A (112̄0)-oriented surface of MoCoNiSi₃ in R3m (7.5 Å film) was studied in PBEsol, where its mean nearest-neighbour distance equals 2.292 Å, its z_max − z_min of the slab's atomic positions equals 5.785 Å and its shortest interatomic distance equals 2.240 Å.